With r2SCAN meta-GGA, we obtain for tetragonal zirconium silicon selenide (P4/nmm) a Zr 4d PDOS per atom integrated over occupied states of 3.0, an occupied Zr 4d band centre relative to E_F of -3.27 eV, a Si 3p PDOS per atom integrated over occupied states of 2.8, a Se 4p PDOS per atom integrated over occupied states of 4.5 and an occupied Se 4p band centre relative to E_F of -3.95 eV.

Calculations on orthorhombic Nb-Au-Zn-Al compound NbAuZnAl (Pmmm) with r2SCAN meta-GGA yield an Al 3p PDOS per atom integrated over occupied states of 2.4 and an occupied Al 3p band centre relative to E_F of -3.62 eV.

Calculations on orthorhombic Y-Ru-Zn compound Y₃Ru₃Zn (Cmcm) with r2SCAN meta-GGA yield an Y 4d PDOS per atom integrated over occupied states of 2.0, an occupied Y 4d band centre relative to E_F of -2.10 eV, a Ru 4d PDOS per atom integrated over occupied states of 7.5, an occupied Ru 4d band centre relative to E_F of -2.23 eV, a Zn 3d PDOS per atom integrated over occupied states of 9.9 and an occupied Zn 3d band centre relative to E_F of -7.10 eV.

With r2SCAN meta-GGA, we obtain for trigonal GeSiTa (P3₂12) a Ta 5d PDOS per atom integrated over occupied states of 4.3, an occupied Ta 5d band centre relative to E_F of -3.08 eV, a Ge 4s PDOS per atom integrated over occupied states of 1.3, an occupied Ge 4s band centre relative to E_F of -9.35 eV, a Ge 4p PDOS per atom integrated over occupied states of 2.7 and an occupied Ge 4p band centre relative to E_F of -4.60 eV.

With r2SCAN meta-GGA, we obtain for orthorhombic thallium yttrium plutonium oxide (TlY₂PuO₈) (Cmmm) a Pu 6d PDOS per atom integrated over occupied states of 1.6, a band center ε_6d − E_VBM of occupied Pu states of -3.37 eV, a Pu 5f PDOS per atom integrated over occupied states of 4.7, a band center ε_5f − E_VBM of occupied Pu states of -1.79 eV, an O 2p PDOS per atom integrated over occupied states of 4.7 and a band center ε_2p − E_VBM of occupied O states of -1.98 eV.

Calculations on monoclinic GaSiTe₃ (C2/m) with r2SCAN+rVV10 yield a Te 5p PDOS per atom integrated over occupied states of 4.2 and a band center ε_5p − E_VBM of occupied Te states of -2.69 eV.

Calculations on monoclinic Au-Zn-Ga compound AuZn₃Ga (P2₁) with r2SCAN meta-GGA yield a Ga 4p PDOS per atom integrated over occupied states of 3.2 and an occupied Ga 4p band centre relative to E_F of -3.93 eV.

Calculations on SrAu2As4 (Fddd) with r2SCAN+rVV10 yield an Au 5d PDOS per atom integrated over occupied states of 9.7, an occupied Au 5d band centre relative to E_F of -4.60 eV, an As 4s PDOS per atom integrated over occupied states of 1.7, an occupied As 4s band centre relative to E_F of -11.01 eV, an As 4p PDOS per atom integrated over occupied states of 3.6 and an occupied As 4p band centre relative to E_F of -3.54 eV.

With r2SCAN+rVV10, we obtain for 1T-hafnium diselenide (P-3m1) a Hf 5d PDOS per atom integrated over occupied states of 2.7, a Se 4p PDOS per atom integrated over occupied states of 4.5 and a band center ε_4p − E_VBM of occupied Se states of -2.63 eV.

With r2SCAN+U, we obtain for monoclinic calcium yttrium vanadium oxide (CaYV₂O₆) (Pc) an Y 4d PDOS per atom integrated over occupied states of 1.2, a band center ε_4d − E_VBM of occupied Y states of -4.72 eV, a V 3d PDOS per atom integrated over occupied states of 3.0, a band center ε_3d − E_VBM of occupied V states of -3.34 eV, an O 2p PDOS per atom integrated over occupied states of 5.0 and a band center ε_2p − E_VBM of occupied O states of -4.18 eV.

Calculations on trigonal tantalum chromium gallium carbide (Ta₃CrGa₂C₂) (P3m1) with r2SCAN meta-GGA yield a Ta 5d PDOS per atom integrated over occupied states of 3.9, an occupied Ta 5d band centre relative to E_F of -3.65 eV, a Cr 3d PDOS per atom integrated over occupied states of 5.0, an occupied Cr 3d band centre relative to E_F of -2.58 eV, a Ga 4s PDOS per atom integrated over occupied states of 1.1 and an occupied Ga 4s band centre relative to E_F of -6.71 eV.

With r2SCAN+U, we obtain for monoclinic barium lanthanum cobalt oxide (Ba₆La₂Co₄O₁₅) (Cc) a Co 3d PDOS per atom integrated over occupied states of 6.9, a band center ε_3d − E_VBM of occupied Co states of -4.43 eV, an O 2p PDOS per atom integrated over occupied states of 5.2 and a band center ε_2p − E_VBM of occupied O states of -2.14 eV.

Calculations on tetragonal lanthanum palladium germanide (LaPd₂Ge₃) (I4/mmm) with r2SCAN meta-GGA yield a La 5d PDOS per atom integrated over occupied states of 2.1, an occupied La 5d band centre relative to E_F of -2.50 eV, a La 4f PDOS per atom integrated over occupied states of 0.2, an occupied La 4f band centre relative to E_F of -2.02 eV, a Pd 4d PDOS per atom integrated over occupied states of 9.2 and an occupied Pd 4d band centre relative to E_F of -3.72 eV.

Calculations on monoclinic rubidium scandium titanium selenide (Rb₃Sc₂TiSe₆) (C2/m) with r2SCAN+rVV10 yield a Rb 4p PDOS per atom integrated over occupied states of 6.0, a band center ε_4p − E_VBM of occupied Rb states of -12.00 eV, a Sc 3d PDOS per atom integrated over occupied states of 1.6, a Ti 3d PDOS per atom integrated over occupied states of 2.6, a band center ε_3d − E_VBM of occupied Ti states of -2.19 eV and a Se 4p PDOS per atom integrated over occupied states of 4.9.

With r2SCAN meta-GGA, we obtain for orthorhombic AsNiSb (Pmn2₁) an As 4s PDOS per atom integrated over occupied states of 1.8, an occupied As 4s band centre relative to E_F of -11.17 eV, an As 4p PDOS per atom integrated over occupied states of 3.6 and an occupied As 4p band centre relative to E_F of -3.56 eV.

With r2SCAN+rVV10, we obtain for tetragonal rubidium lithium titanium selenide (Rb₂Li₂TiSe₄) (P4₂/mcm) a Rb 4p PDOS per atom integrated over occupied states of 6.0, a band center ε_4p − E_VBM of occupied Rb states of -10.76 eV, a Ti 3d PDOS per atom integrated over occupied states of 2.7, a band center ε_3d − E_VBM of occupied Ti states of -1.91 eV, a Se 4p PDOS per atom integrated over occupied states of 5.0 and a band center ε_4p − E_VBM of occupied Se states of -1.74 eV.

Calculations on orthorhombic gold hafnium nitride (AuHfN) (Pmmn) with r2SCAN meta-GGA yield an Au 5d PDOS per atom integrated over occupied states of 9.6, an occupied Au 5d band centre relative to E_F of -5.25 eV, a Hf 5d PDOS per atom integrated over occupied states of 2.2, an occupied Hf 5d band centre relative to E_F of -4.92 eV, a N 2p PDOS per atom integrated over occupied states of 4.1 and an occupied N 2p band centre relative to E_F of -4.57 eV.

With r2SCAN meta-GGA, we obtain for tetragonal Sr-La-Y compound SrLa₁₄Y (P4/mmm) a La 5d PDOS per atom integrated over occupied states of 2.3, an occupied La 5d band centre relative to E_F of -0.89 eV, a La 4f PDOS per atom integrated over occupied states of 0.1, an occupied La 4f band centre relative to E_F of -0.59 eV, an Y 4d PDOS per atom integrated over occupied states of 1.7 and an occupied Y 4d band centre relative to E_F of -0.78 eV.

With r2SCAN meta-GGA, we obtain for LaMgAg4 (F-43m) a La 5d PDOS per atom integrated over occupied states of 2.6, an occupied La 5d band centre relative to E_F of -2.18 eV, a La 4f PDOS per atom integrated over occupied states of 0.2, an occupied La 4f band centre relative to E_F of -1.84 eV, an Ag 4d PDOS per atom integrated over occupied states of 9.8 and an occupied Ag 4d band centre relative to E_F of -4.97 eV.

Calculations on orthorhombic strontium manganese nitride (Sr₄MnN₄) (Pnma) with r2SCAN meta-GGA yield a Mn 3d PDOS per atom integrated over occupied states of 5.3, a band center ε_3d − E_VBM of occupied Mn states of -3.14 eV, a N 2p PDOS per atom integrated over occupied states of 4.5 and a band center ε_2p − E_VBM of occupied N states of -2.40 eV.

With r2SCAN meta-GGA, we obtain for orthorhombic I₂LiO₄Sb₃ (Amm2) a Sb 5s PDOS per atom integrated over occupied states of 1.7, a band center ε_5s − E_VBM of occupied Sb states of -7.34 eV, a Sb 5p PDOS per atom integrated over occupied states of 1.6, a band center ε_5p − E_VBM of occupied Sb states of -4.61 eV, an O 2p PDOS per atom integrated over occupied states of 5.0 and a band center ε_2p − E_VBM of occupied O states of -4.42 eV.

With r2SCAN meta-GGA, we obtain for tetragonal Nb-Pd-Ga compound NbPdGa (I4mm) a Nb 4d PDOS per atom integrated over occupied states of 4.3, an occupied Nb 4d band centre relative to E_F of -2.34 eV, a Pd 4d PDOS per atom integrated over occupied states of 9.2, an occupied Pd 4d band centre relative to E_F of -3.81 eV, a Ga 4s PDOS per atom integrated over occupied states of 1.0 and an occupied Ga 4s band centre relative to E_F of -7.52 eV.

Calculations on monoclinic nickel palladium sulfide (NiPdS₄) (C2/c) with r2SCAN+rVV10 yield a Ni 3d PDOS per atom integrated over occupied states of 8.7, an occupied Ni 3d band centre relative to E_F of -2.14 eV, a Pd 4d PDOS per atom integrated over occupied states of 8.9, an occupied Pd 4d band centre relative to E_F of -3.48 eV, a S 3p PDOS per atom integrated over occupied states of 4.3 and an occupied S 3p band centre relative to E_F of -4.71 eV.

Calculations on Na2MgMnCl6 (R3) with r2SCAN+U yield a Mn 3d PDOS per atom integrated over occupied states of 5.2, a band center ε_3d − E_VBM of occupied Mn states of -2.45 eV, a Cl 3p PDOS per atom integrated over occupied states of 5.7 and a band center ε_3p − E_VBM of occupied Cl states of -1.74 eV.

Calculations on monoclinic Ta-Mo compound Ta₃Mo (P2₁/m) with r2SCAN meta-GGA yield a Ta 5d PDOS per atom integrated over occupied states of 4.0, an occupied Ta 5d band centre relative to E_F of -1.93 eV, a Mo 4d PDOS per atom integrated over occupied states of 5.4 and an occupied Mo 4d band centre relative to E_F of -1.97 eV.

With r2SCAN+rVV10, we obtain for monoclinic As₃La₆OP₂ (C2/m) a La 5d PDOS per atom integrated over occupied states of 1.9, an occupied La 5d band centre relative to E_F of -2.75 eV, a La 4f PDOS per atom integrated over occupied states of 0.2, an occupied La 4f band centre relative to E_F of -1.96 eV, an As 4s PDOS per atom integrated over occupied states of 1.5 and an occupied As 4s band centre relative to E_F of -10.16 eV.

Calculations on triclinic C₁₂H₁₀Br₂HgN₂ (P-1) with r2SCAN+rVV10 yield a N 2p PDOS per atom integrated over occupied states of 3.6, a band center ε_2p − E_VBM of occupied N states of -4.51 eV, a H 1s PDOS per atom integrated over occupied states of 0.7, a band center ε_1s − E_VBM of occupied H states of -5.73 eV, a Hg 5d PDOS per atom integrated over occupied states of 10 and a band center ε_5d − E_VBM of occupied Hg states of -5.27 eV.

With r2SCAN+rVV10, we obtain for triclinic C₂₀H₄₀N₄P₂ (P-1) a N 2p PDOS per atom integrated over occupied states of 3.6 and a band center ε_2p − E_VBM of occupied N states of -5.68 eV.

With r2SCAN meta-GGA, we obtain for tetragonal Ti-Mo-In compound Ti₅MoIn₂ (I4/mmm) a Ti 3d PDOS per atom integrated over occupied states of 2.9, an occupied Ti 3d band centre relative to E_F of -1.32 eV, a Mo 4d PDOS per atom integrated over occupied states of 5.5, an occupied Mo 4d band centre relative to E_F of -1.70 eV, an In 5s PDOS per atom integrated over occupied states of 1.2 and an occupied In 5s band centre relative to E_F of -6.08 eV.

Calculations on Y2ScN3 (Immm) with r2SCAN meta-GGA yield an Y 4d PDOS per atom integrated over occupied states of 1.4, a band center ε_4d − E_VBM of occupied Y states of -2.21 eV, a Sc 3d PDOS per atom integrated over occupied states of 1.3, a band center ε_3d − E_VBM of occupied Sc states of -2.00 eV, a N 2p PDOS per atom integrated over occupied states of 4.2 and a band center ε_2p − E_VBM of occupied N states of -1.98 eV.

Calculations on rhombohedral potassium thulium neptunium sulfide (K₃Tm₃NpS₈) (R-3m) with r2SCAN+rVV10 yield a K 3p PDOS per atom integrated over occupied states of 6.0, a band center ε_3p − E_VBM of occupied K states of -13.13 eV, a Tm 5d PDOS per atom integrated over occupied states of 1.8, a Np 6d PDOS per atom integrated over occupied states of 2.3, a Np 5f PDOS per atom integrated over occupied states of 3.9 and a band center ε_5f − E_VBM of occupied Np states of -0.49 eV.

With r2SCAN meta-GGA, we obtain for orthorhombic copper nickel selenide (CuNi₂Se₄) (Cmmm) a Cu 3d PDOS per atom integrated over occupied states of 9.6, an occupied Cu 3d band centre relative to E_F of -2.81 eV, a Ni 3d PDOS per atom integrated over occupied states of 8.6, an occupied Ni 3d band centre relative to E_F of -2.67 eV, a Se 4p PDOS per atom integrated over occupied states of 4.5 and an occupied Se 4p band centre relative to E_F of -3.82 eV.